{"compound": "Co3 O6 Rb1", "system": "thin film exposing the (010) face, ca. 13 Å thick, in the ordered crystal's own setting, outermost Co sites occupied by Ir", "method": "r²SCAN", "work function [eV]": 4.49}
{"compound": "P1 Pd4", "space_group": "I41/a", "system": "(001) surface, film thickness 5.6 Å", "method": "HSE06", "work function [eV]": 4.64}
{"compound": "Ga3 La1 Zn1", "space_group": "P21/m", "system": "(001) surface, film thickness 17.1 Å", "method": "HSE06", "work function [eV]": 4.47}
{"compound": "Zr5S2", "space_group": "C2/c", "system": "(001) surface, 12.7 Å film", "method": "PBEsol", "work function [eV]": 3.53}
{"compound": "C1 Mo1 Ti1", "space_group": "I41md", "system": "(110) surface, film thickness 7.5 Å", "method": "HSE06", "work function [eV]": 3.46}
{"compound": "Bi2 Hf1 P2 Ti3", "space_group": "P3m1", "system": "(11-20) surface, film thickness 5.5 Å", "method": "r2SCAN+D3(BJ)+SOC", "work function [eV]": 4.28}
{"compound": "Mo2 S6 Ta1", "system": "neutral V_{Mo} (site 1 of 2) in a sheet, supercell size: 27 atoms", "method": "r²SCAN", "work function [eV]": 6.01}
{"compound": "NiAu4Zn3", "space_group": "P4/mmm", "system": "(110) surface, 6.6 Å film", "method": "SOGGA", "work function [eV]": 4.86}